First-principles data

formula; case; theory; DOS near EF (about ±0.2 eV) [states/eV per atom]
Y3PtZn3Si2; (10-10) film, about 12 Å thick (on the ordered crystal's own axes), with Lu for the outermost Y; AM05; 0.467